Computed values

LDA run on HgBaAsH in P4/nmm (remark: without LO-TO splitting) finished: highest-frequency Γ mode without LO–TO splitting = 847 cm^-1
PBEsol run on SrZn2O3 in Immm (remark: without LO-TO splitting) finished: highest-frequency Γ mode without LO–TO splitting = 584 cm^-1
r2SCAN run on CuNaC2 in P4/mmm, +1% uniaxial deformation along [100], cell otherwise fixed (remark: without LO-TO splitting) finished: highest-frequency Γ mode without LO–TO splitting = 2000 cm^-1
PBEsol run on Cd2MgTe3 in Cmc21, at the lattice parameters of MgHg2Te3 (remark: without LO-TO splitting) finished: highest-frequency Γ mode without LO–TO splitting = 244 cm^-1
PBEsol run on Cu2SiSTeSe in P21 (remark: without LO-TO splitting) finished: highest-frequency Γ mode without LO–TO splitting = 424 cm^-1
MACE-MPA-0+D3(BJ) (machine-learned potential) run on Zn2HgMgO4 in P3m1 (remark: without LO-TO splitting) finished: highest-frequency Γ mode without LO–TO splitting = 564 cm^-1
rVV10 run on TiPt2S2Se4 in P3m1, -1.5% biaxial strain in the (0001) plane (remark: without LO-TO splitting) finished: highest-frequency Γ mode without LO–TO splitting = 312 cm^-1
PBEsol run on tetragonal molybdenum monoboride, under biaxial strain of +1.6% in the (100) plane (remark: without LO-TO splitting) finished: highest-frequency Γ mode without LO–TO splitting = 686 cm^-1
r2SCAN run on InZnAg in F-43m (remark: without LO-TO splitting) finished: highest-frequency Γ mode without LO–TO splitting = 151 cm^-1
PET-OMat-S (machine-learned potential) run on In2FeMn in Fm-3m (remark: without LO-TO splitting) finished: highest-frequency Γ mode without LO–TO splitting = 191 cm^-1
MACE-MPA-0 (machine-learned potential) run on AuSrSb in P-6m2 (remark: without LO-TO splitting) finished: highest-frequency Γ mode without LO–TO splitting = 144 cm^-1
HSE06 run on Ti3C2P in P63/mmc (remark: without LO-TO splitting) finished: highest-frequency Γ mode without LO–TO splitting = 674 cm^-1
HSE06 run on PtScY in P4/nmm (remark: without LO-TO splitting) finished: highest-frequency Γ mode without LO–TO splitting = 252 cm^-1
PBEsol run on Al4N3P in P-43m, under biaxial strain of +1.5% in the (001) plane (remark: without LO-TO splitting) finished: highest-frequency Γ mode without LO–TO splitting = 571 cm^-1
r2SCAN run on ordered Mg0.25Cd0.75Se in P3m1 (remark: without LO-TO splitting) finished: highest-frequency Γ mode without LO–TO splitting = 292 cm^-1
HSE06 run on PtNi in Pm-3m, at the lattice parameters of NiAl (remark: without LO-TO splitting) finished: highest-frequency Γ mode without LO–TO splitting = 280 cm^-1